Ca2ZrP2Cl2 [R-3m]
functional: DFT-PBE
formation energy per atom: -1.8 eV/atom

Cs₂Fe₂V₂O₉ [P-3m1, #164]
functional: r²SCAN+U
formation energy per atom: -2.1 eV/atom

InNbF₆ [R-3, #148]
functional: DFT-r2SCAN
formation energy per atom: -3.0 eV/atom

TiFe2Al5 [I4/mmm]
functional: DFT-r2SCAN
formation energy per atom: -0.3 eV/atom

Mn₇Cl₁₂ [P-3m1, #164]
functional: r²SCAN+U+rVV10
formation energy per atom: -1.5 eV/atom

Ca3Cu2Zn2P4 [P-3m1]
functional: r²SCAN+rVV10
formation energy per atom: -0.9 eV/atom

Nb₂MoOs [Fm-3m, #225]
functional: DFT-r2SCAN
formation energy per atom: -0.3 eV/atom

olivine-type NaLuSiO₄
functional: DFT-HSE06
formation energy per atom: -3.1 eV/atom

NaSrN [P4₂/mmc, #131]
functional: DFT-r2SCAN
formation energy per atom: -0.2 eV/atom

NaBa₂CmTe₄ [I4/mmm, #139]
functional: DFT-r2SCAN
formation energy per atom: -1.7 eV/atom

K₂FeAu(CN)₄ [P2/m, #10]
functional: DFT-r2SCAN
formation energy per atom: 0.0 eV/atom

BaCo₄SnO₇ [I-4, #82]
functional: PBE+U
formation energy per atom: -1.7 eV/atom